Within r2SCAN with HSE06 band edges, the point defect W(Y) in yttrium oxytungstate (Y₂WO₆) [P2₁2₁2₁, #19] (position 4a, x/a = 0.02, y/b = 0.1, z/c = 0.47) is found to have a transition level above valence band (0/-1) of 4.31 eV, a transition level below conduction band (0/-1) of 0.68 eV, a transition level above valence band (-1/-2) of 4.37 eV, a transition level below conduction band (-1/-2) of 0.62 eV, a transition level above valence band (-2/-3) of 4.55 eV and a transition level below conduction band (-2/-3) of 0.43 eV. Within HSE06, Se on As's site in LaAs2 [P21/c] (site 4e at 0.46 0.15 0.67) (remark: further charges may be stable) is found to have a transition level above valence band (+1/-1) of 0.18 eV and a transition level below conduction band (+1/-1) of 0.22 eV. Within DD-RSH-CAM, the point defect Va(Sb) in Al2 Ga1 Sb3 [Cc, #9] (position 4a, x/a = 0.12, y/b = 0.08, z/c = 0.37) (remark: further charges may be stable) is found to have a transition level above valence band (+1/-1) of 0.46 eV, a transition level below conduction band (+1/-1) of 1.18 eV and a transition level below conduction band (-1/-3) of 0.62 eV. Within r2SCAN+rVV10 with HSE06 band edges, the point defect Fe(Ge) in ordered GeSe₀.₂₅S₀.₇₅ [P1̄, #2] (site multiplicity 2, Wyckoff letter i, coordinates 0.38, 0.25, 0.88) (remark: further charges may be stable) is found to have a transition level above valence band (0/-1) of 1.12 eV, a transition level below conduction band (0/-1) of 0.51 eV, a transition level above valence band (-1/-2) of 1.42 eV, a transition level below conduction band (-1/-2) of 0.21 eV, a transition level above valence band (-2/-3) of 1.48 eV and a transition level below conduction band (-2/-3) of 0.15 eV.